Calculated properties

CdCu₂Se₄Si (space group Pmn2₁) by r2SCAN => r2SCAN gap without the coupling 0.80 eV
AuI₃La₄O₄ (space group Amm2) by r2SCAN => r2SCAN gap without the coupling 2.91 eV
SrBi4S7 (space group Cm) by r2SCAN => r2SCAN gap without the coupling 1.32 eV
C9H8OS (space group P212121) by r2SCAN => r2SCAN gap without the coupling 3.34 eV
BaN₃ReSr (space group P6₃/mmc) by r2SCAN => r2SCAN gap without the coupling 2.79 eV
CaFKNb₂O₆ (space group Imma) by r2SCAN => r2SCAN gap without the coupling 3.42 eV
N₂PbS₂ (space group P2₁2₁2₁) by r2SCAN => r2SCAN gap without the coupling 1.18 eV
Br₈Cs₄K₃Na (space group R-3m) by r2SCAN => r2SCAN gap without the coupling 4.87 eV
Ba₂Bi₂S₅ (space group C2/m) by r2SCAN => r2SCAN gap without the coupling 1.66 eV
Co₂Se₄Zn (space group Fd-3m) by r2SCAN => r2SCAN gap without the coupling 0.49 eV
geikielite (MgO₃Ti) (space group R-3) by r2SCAN => r2SCAN gap without the coupling 4.06 eV [expt.: band gap = 3.7 eV (geikielite)]
C₁₆H₂₆Cl₄N₂O₈Pt (space group P-1) by r2SCAN => r2SCAN gap without the coupling 2.59 eV
C5H11Cl2NO2PtS (space group P1) by r2SCAN => r2SCAN gap without the coupling 3.33 eV
Li2TlInF6 (space group R-3) by r2SCAN => r2SCAN gap without the coupling 4.95 eV
Cl₄CsPdRb (space group Pmmm) by r2SCAN => r2SCAN gap without the coupling 1.92 eV
Br₈N₄P₄ (space group P4₂/n) by r2SCAN => r2SCAN gap without the coupling 3.49 eV
C₂LaLiO₆ (space group C2/c) by r2SCAN => r2SCAN gap without the coupling 5.04 eV
Ca₂La₂MgO₁₂Ti₃ (space group P1) by r2SCAN => r2SCAN gap without the coupling 2.68 eV
Bi₂Cs₃In (space group Ibam) by r2SCAN => r2SCAN gap without the coupling 0.55 eV
O₁₄P₄Pd₃Tl₂ (space group Imma) by r2SCAN => r2SCAN gap without the coupling 1.73 eV
Y2Zr24O51 (space group Pmm2) by r2SCAN => r2SCAN gap without the coupling 3.07 eV
AlF₈Mg₂Na (space group Cmmm) by r2SCAN => r2SCAN gap without the coupling 7.88 eV
Bi₂CdS₄ (space group C2/m) by r2SCAN => r2SCAN gap without the coupling 1.65 eV
CuFNb₂O₆Sr (space group I-4m2) by r2SCAN => r2SCAN gap without the coupling 0.20 eV